| Compound | Space group | Case | Theory | Remark | Result | experiment |
|---|---|---|---|---|---|---|
| B2 ZnTi | - | - | PET-MAD-S 1.6 (machine-learned potential) | - | bulk modulus 114 GPa | - |
| MgMnTe2 | P-3m1 | - | PBE | not the ground state | volume 25.8 Å³ per atom | - |
| tetragonal tungsten silicide | - | -3.6% (001) biaxial strain | LAK | - | density of states within about 0.2 eV of the Fermi level 0.073 states/eV per atom; energy relative to the unstrained cell 63.90 meV/atom; mean in-plane stress, positive in tension -22.38 GPa | - |
| ordered Sn0.5Ge0.5O2 | P2_1/c | -1% (001) biaxial strain | PBEsol | - | longest distance from Ge to its first shell of neighbours 1.940 Å; strain normal to the (001) plane 0.770 % | - |
| HgSe (mercury(II) selenide) | P3_121 | fixed HgS cell | LDA | doubtful | density of states within about 0.2 eV of the Fermi level 0.396 states/eV per atom | - |
| TaVO5 | P2/m | - | PBEsol+U | doubtful: the gap is so narrow that the bands may be inverted | mean electron effective mass 0.79 electron masses | - |
| RbF (rubidium fluoride) | Fm-3m | fixed CsF cell | PBE | - | mean electronic relative permittivity 1.919; long-wavelength refractive index (mean over directions) 1.385; birefringence (extraordinary less ordinary index) 0.000 | unstrained RbF (cubic, Fm-3m): refractive index = 1.398 (at 589 nm, 298 K); unstrained RbF (phase not stated): electronic permittivity = 1.96 (4 K) |
| Rb2PbO3 | Cmc2_1 | - | revPBE+D3(BJ) | - | calculated band gap 1.45 eV | - |
| TaMo3 | P4/mmm | - | EAM (force field) | - | volume 16.1 Å³ per atom | - |
| MgLaLuO4 | I4mm | under 6 GPa | HSE06@PBE | - | calculated smallest direct gap 4.822 eV | - |
| Au2AgPd | P-6m2 | fixed Au2AgIn cell | PBE | - | mean distance to the nearest neighbour 2.913 Å; mean distance from the Pd site to its 12 nearest neighbours 2.995 Å | - |
| KNaTiO3 | C2/c | +3% [010] uniaxial strain, lateral dimensions fixed | PBE | doubtful | mean electron effective mass 3.62 electron masses | - |
| Au3In2Sn3 | Pm | - | PBE | - | volume 25.0 Å³ per atom | - |
| L10 PdPt | - | - | EAM (force field) | - | lowest optical phonon at the zone centre (negative if imaginary) 122.4 cm⁻¹ | - |
| TiSi (titanium monosilicide) | Cmmm | +1.6% (010) biaxial strain | PBE | - | calculated band gap 0.00 eV | unstrained TiSi (Pnma): band gap = 0 eV (metallic, no gap) |
| MnTe2 | Pa-3 | on the lattice of RuTe2 | PET-OMat-S (machine-learned potential) | - | shear modulus (Hill average) 58.37 GPa; Young's modulus (Hill average) 122.0 GPa; elastic constant C11 129.3 GPa; elastic constant C12 2.28 GPa; elastic constant C44 55.16 GPa; Poisson's ratio (Hill average) 0.045 | - |